First-principles data

At the vdW-DF2 level, a free-standing 2D crystal of ordered GaTe0.5Se0.5 [No. 160] (2-layer-thick film) (remark: doubtful) shows an electron affinity of 3.9 eV.